DFT results

When Pd in place of one Rh atom 3.7 Å below the Rh(100) surface is calculated with rev-vdW-DF2, the z(Pd) − z(top atoms of clean surface) is -3.73 Å, the off-centre displacement of the palladium atom is 0.00 Å, the shortest d(Pd–Rh) is 2.71 Å, the Bader charge on Pd is -0.10 e and the largest host-lattice atomic displacement u<sub>max</sub> is 0.02 Å.